Computed values

the In4P3As-on-GaInAs2 stack (GaInAs2 strain +0.5%, cation-first sequence) was studied in DFT (PBEsol), where its absolute strain in the barrier layer equals 0.462 %.
LiBaSrPt [#216] was studied in r2SCAN meta-GGA, where its mass per unit volume equals 6.09 g/cc, its cohesive energy per atom equals 3.13 eV/atom and its density of states at the Fermi energy equals 0.794 per eV per atom.
fluorite-type cobalt disilicide was studied in DFT (PBE), where its magnetization M equals 0.00 Bohr magnetons per atom.
Within r2SCAN, CuGaSe2 grown in a hydrogen ambient (10^−2 bar, 370 °C, anion share 1, Cu share 0.76) with Li at a doping level of 10^18.5 cm⁻³ and given a post-growth anneal at 350 °C is found to have an acceptor binding energy of 0.0408 eV, a log₁₀ of the concentration of compensating charges in cm⁻³ of 17.48 and a chemical-potential supersaturation of -0.395 eV.
BaNdAgS3 [#63] was studied in HSE06 hybrid DFT (remark: 4f levels left out), where its theoretical band gap equals 2.43 eV.
Within r2SCAN+U, scaled to measurement, RbTa(AsO4)2 [#147] is found to have a Mn⁴⁺ ²E line position calculated with r²SCAN+U of 1.80 eV.
Within r2SCAN meta-GGA, TiVCo2As2 [#115] is found to have a V/N of 14.2 Å³/atom.
TlSbO2 [#82] was studied in r2SCAN+rVV10, where its mass per unit volume equals 7.93 g/cc, its formation energy with respect to competing phases equals -10 meV atom⁻¹ and its cohesive energy per atom equals 3.92 eV/atom.